First-principles data

K6CuSi2O8 in P-1, #2, S substituting for O (SO) (site 3 of 4), with 12.5% sulfur / PBEsol+U+D3(BJ) / total spin magnetic moment of the cell: 1 μB / largest local spin magnetic moment μ_spin: 0.513 μB
Au3Ag5In4 in P3m1, #156, neutral antisite In on the Ag sublattice (InAg) (next to 12 Ag), 48 atoms per supercell, pure elements as reference / WC (remark: doubtful: it includes the strain energy of another functional's geometry) / defect formation enthalpy ΔH_f: -0.47 eV
CdZn5Te6 in Cm, #8, Li substituting for Zn (LiZn) (site 4 of 5), with 10% lithium / r2SCAN / a: 22.71 angstrom / lattice parameter b: 4.327 angstrom / cell length c: 7.235 angstrom / mean dopant–neighbour distance over the 4 closest atoms: 2.673 angstrom / ΔV_atom/V_atom: -0.142 %
CaPbSn2O6 in Amm2, #38 / r2SCAN / ΔE_f: -1.95 eV atom⁻¹
BaMnRhP2 in I-4m2, #119, (100) slab, 3.9 Å thick film / HSE06 / magnetic moment per atom: 0.87 μB/atom
Cr3Si-type V3Pt, W substituting for vanadium (W_V), 1 in every 24 substituted / PBEsol / electronic density of states near the Fermi level (within about 0.4 eV): 1.228 states/eV per atom
Fe4PdNi5 in Pmmm, #47, neutral Fe vacancy (VFe) (next to 3 Fe, 8 Ni and 1 Pd), 40 atoms per supercell, pure elements as reference / r2SCAN / defect formation enthalpy ΔH_f: 1.90 eV
ScGaAlN3 in Cmc21 / TPSS / theoretical width of the largest electronic gap close to E_F: 3.015 eV / theoretical energy separation between the highest filled and lowest empty states: 3.015 eV